Calculated properties

Formula & Space group & Method & Work function [eV] \\
\hline
(130) Ti$_{3}$GeC surface & Cmcm & r2SCAN & 4.20 \\
(10-14) Ti$_{2}$CN surface & R-3m & PBEsol & 3.54 \\